{"formula": "O2 Sb2 Se3 Sr2", "sg": "C2/m, #12", "xc": "DFT (r2SCAN)", "nearest neighbours (Sb–O) [Å]": 1.96, "nearest neighbours (Sr–O) [Å]": 2.48, "nearest neighbours (Sb–Se) [Å]": 2.83}
{"formula": "1T-TiSeS", "sg": "P3m1", "xc": "r2SCAN+rVV10", "nearest neighbours (Ti–S) [Å]": 2.41, "nearest neighbours (Ti–Se) [Å]": 2.56}